First-principles data

1. Hf2MnB2 (P4/mbm): DFT-r2SCAN formation energy -0.6 eV atom⁻¹
2. HfS2I2 (C2/m): r²SCAN+rVV10 formation energy -1.0 eV atom⁻¹
3. Pt7Zn12 (Pbam): DFT-r2SCAN formation energy -0.5 eV atom⁻¹
4. Y3Co13B2 (P6/mmm): DFT-r2SCAN formation energy -0.2 eV atom⁻¹
5. La2Au3In (Fmmm): DFT-r2SCAN formation energy -0.8 eV atom⁻¹
6. MgNbVO6 (P42nm): DFT-r2SCAN formation energy -2.7 eV atom⁻¹
7. Ba3Mn2TiO9 (P63/mmc): r²SCAN+U formation energy -2.8 eV atom⁻¹
8. RbSrHgCl5 (C2/c): r²SCAN+rVV10 formation energy -1.9 eV atom⁻¹
9. HfMn3Pt12 (P4/mmm): DFT-r2SCAN formation energy -0.7 eV atom⁻¹
10. BaCa2Pd (Cmcm): DFT-r2SCAN formation energy -0.4 eV atom⁻¹
11. YMnCrO6 (P-31c): r²SCAN+U formation energy -2.4 eV atom⁻¹
12. Hf2Pt9Cu (P4/mmm): DFT-r2SCAN formation energy -0.8 eV atom⁻¹
13. MgZrZn11 (C2/m): DFT-r2SCAN formation energy -0.1 eV atom⁻¹
14. K3Y2UTe6 (C2/m): r²SCAN+rVV10 formation energy -1.5 eV atom⁻¹
15. ScMgPdAu (F-43m): DFT-r2SCAN formation energy -0.8 eV atom⁻¹
16. SrMg2Ni (Cmcm): DFT-r2SCAN formation energy -0.1 eV atom⁻¹
17. GdIrBr6 (C2): r²SCAN+rVV10 formation energy -1.2 eV atom⁻¹
18. Ca2GaGe (P21/m): DFT-r2SCAN formation energy -0.7 eV atom⁻¹
19. YPd5P (P4/mmm): DFT-r2SCAN formation energy -0.8 eV atom⁻¹
20. Sc3Au2Ga4 (C2/m): DFT-r2SCAN formation energy -0.7 eV atom⁻¹
21. ordered NaIn0.5Ga0.5F3 (R3): DFT-r2SCAN formation energy -2.7 eV atom⁻¹
22. La2Ir3In5 (Cmc21): DFT-r2SCAN formation energy -0.6 eV atom⁻¹
23. Ba2Sr6Pd (Fm-3m): DFT-r2SCAN formation energy -0.2 eV atom⁻¹
24. Tl3Er2TmTe6 (C2/m): r²SCAN+rVV10 formation energy -1.2 eV atom⁻¹
25. MgPdAgIn (F-43m): DFT-r2SCAN formation energy -0.4 eV atom⁻¹
26. Na2MnAuBr6 (P1): r²SCAN+U+rVV10 formation energy -1.0 eV atom⁻¹
27. Mg2Au2Sn (P4/mbm): DFT-r2SCAN formation energy -0.4 eV atom⁻¹
28. Rb2Mo3O9(SeO3) (P63): DFT-r2SCAN formation energy -2.0 eV atom⁻¹
29. PdNTe (P21/c): r²SCAN+rVV10 formation energy -0.2 eV atom⁻¹
30. Ba2SrF8 (C2/m): DFT-r2SCAN formation energy -3.4 eV atom⁻¹
31. Zr2VNi9 (P4/mmm): DFT-r2SCAN formation energy -0.3 eV atom⁻¹
32. RhCu2Sn4 (R-3m): DFT-r2SCAN formation energy -0.1 eV atom⁻¹